With r2SCAN, we obtain for an O atom (bonded to 1 In, 1 Ga and 1 Zn at 1.79 to 2.06 Å) in amorphous InGaZnO4 (cooled at 270 K/ps) (defect-free, quenched sample 8) (remark: such values missed their lab check; a learned potential made the glass) a quadrupole coupling C_Q of ¹⁷O of 5.66 MHz and a field-gradient asymmetry η of 0.52.
Calculations on an O atom (bonded to 1 In, 2 Ga and 1 Zn; to 1 In and 2 Ga without the defect; 2.48 Å from the defect) at interstitial H (charge -1; as H on metal; nearest metals Ga at 1.6 Å, Ga at 2.1 Å, Zn at 2.9 Å, Ga at 3.2 Å and Ga at 3.2 Å) in amorphous In-Ga-Zn oxide (In:Ga:Zn = 2:1:2) with HSE06 on r2SCAN geometries (remark: such values missed their lab check; a learned potential made the glass; usually not the lowest form at this charge) yield a quadrupole coupling C_Q of ¹⁷O of 4.92 MHz.
Calculations on an O atom (bonded to 4 Zn; 2.97 Å from the defect) at an O vacancy holding one H (charge +1; as H on metal; the missing O was bonded to 1 Ga and 3 Zn; nearest metals Zn at 1.7 Å, Zn at 1.9 Å, Zn at 2.2 Å, Ga at 2.9 Å and Zn at 2.9 Å) in a-InGaZnO (In:Ga:Zn = 1:3:6) with r2SCAN (remark: such values missed their lab check; a learned potential made the glass) yield a quadrupole coupling C_Q of ¹⁷O of 1.77 MHz and a field-gradient asymmetry η of 0.74.